Simulation summary

Compound & Space group & Case & Method & Remark & Result & measured \\
\hline
Mg$_2$SnSiN$_4$ & I-4 & neutral Sn-site vacancy, 32-atom host supercell, chemical potentials taken from the elemental phases & RPBE & doubtful: it includes the strain energy of another functional's geometry & E$_{form}$ 6.35 eV & - \\
In$_2$AlP$_2$Sb & I-4m2 & Pb-for-In substitution, 1/10 substitution & vdW-DF-cx & doubtful & total spin magnetic moment of the cell 0.232 μB; largest single-site spin moment (m$_{max}$) 0.033 μB & - \\
polar orthorhombic hafnium dioxide (100) & Pca2$_1$ & t$_{film}$ = 10.4 Å & MACE-MPA-0+D3(BJ) (machine-learned potential) & - & γ$_{surf}$ 1.51 J/m² & - \\
Si$_5$PC$_2$ & Cm & widely separated impurity pair & PET-OMAD-S (machine-learned potential) & - & pair interaction energy (negative = attractive) -1.264 eV & - \\
Hf$_3$ZrO$_8$ & I-42m & Si-for-Hf substitution (site 1 of 2), 1/6 substitution & DFT (r2SCAN) & - & a 5.006 Å; c 10.44 Å; average distance from the dopant site to its 4 nearest neighbors 1.677 Å; change in cell volume per atom -1.175 % & - \\
4Hb-TaSe2 & P63/mmc & sheet, 4 layers & DFT (LDA) & - & computed electronic band gap 0.00 eV & bulk TaSe2 (2H, P63/mmc): band gap 0 eV (a metal, no gap) \\
SnGeSi4 & Imm2 & - & DFT (LDA) & doubtful: the gap is so narrow that the bands may be inverted & harmonic mean of the directional hole effective masses 0.134 m₀ & - \\
GaAlS3 & Cm & (010) surface, 7.2 Å film & PBE+D3(BJ) & doubtful: it includes the strain energy of another functional's geometry & γ$_{surf}$ 0.56 J/m² & - \\
tantalum(V) oxide (010) & Cmmm & t$_{film}$ = 19.5 Å & HSE06@PBE & - & ionization potential (IP) 6.83 eV & - \\
HfMoN2 & P-6m2 & (11-20) surface, 8.9 Å film & DFT-PBE & - & work function Φ 3.86 eV & - \\
MoWO$_6$ & P4mm & neutral W on the Mo site, 32 atoms/cell & DFT (r2SCAN) & - & avg. 1NN radial relaxation around the defect (+ outward, − inward) 0.009 Å; maximum change in position of a host atom 0.016 Å & - \\
GaAlP$_2$ & Cm & - & DFT-PBEsol & - & ΔE$_f$ -0.49 eV per atom & - \\
Ag8S3O & F-43m & - & DFT-PBE & - & ΔE$_f$ -0.05 eV per atom & - \\
HfTaC$_2$ & R-3m & neutral Ta-site vacancy, 32-atom host supercell, chemical potentials taken from the elemental phases & PET-MAD-S 1.6 (machine-learned potential) & - & E$_{form}$ 5.94 eV & - \\
BiSbTe$_3$ & R3m & 2D slab, thickness 1 layer & hybrid DFT (HSE06) & - & computed electronic band gap 1.22 eV & - \\
RuNiGe$_2$ (001) & P2$_1$ & t$_{film}$ = 9.5 Å & DFT-PBEsol & - & mean NN distance 2.385 Å; slab thickness between the outermost nuclei 8.913 Å; minimum interatomic distance 2.346 Å & - \\
SrGaAl$_2$As & P3m1 & Cd-for-Ga substitution, 1/6 substitution & vdW-DF & doubtful: it includes the strain energy of another functional's geometry & ΔE$_{sub}$ 0.96 eV & - \\
Sn$_2$GeSi (11-20) & R3m & 4.3 Å thick hydrogen-passivated film & optB86b-vdW & - & conduction band minimum below the vacuum level 3.32 eV & - \\
InGaSeTe & P-6m2 & P-for-Te substitution, 1/8 substitution & PBE+D3(BJ) & - & ΔE$_{sub}$ 0.82 eV & - \\
In$_3$GaSe$_2$S$_2$ & P3m1 & - & PBE+D3(BJ) & - & a 3.889 Å; c 16.21 Å & - \\
In$_4$SeS$_3$ & R3m & - & r2SCAN+rVV10 & doubtful: the cell and its end members may not have kept one structure & mixing energy relative to InSe and InS in the R3m structure 4.764 meV per atom & - \\
15R-zinc(II) sulfide (11-20) & - & t$_{film}$ = 5.7 Å & DFT (r2SCAN) & - & computed electronic band gap 3.13 eV & bulk ZnS (phase not stated): band gap 3.7 eV (298 K) \\
niobium(IV) selenide & P6$_3$/mmc & 2D slab, 2 monolayers & PBE+D3(BJ) & - & cleaving energy 0.59 J/m² & - \\
ZrSnO$_4$ & I4$_1$/a & - & PBE0 & - & computed electronic band gap 5.74 eV & - \\